Sc2TaNbN4 (P-6m2), P-6m2 order with 20% unlike pairs / RPBE / near-Fermi-level density of states (DOS, window half-width ≈ 0.4 eV): 0.297 states/eV per atom
tetragonal WReO₆ (P4/mmm) / DFT (LDA) (remark: doubtful) / near-Fermi-level density of states (DOS, window half-width ≈ 0.4 eV): 0.162 states/eV per atom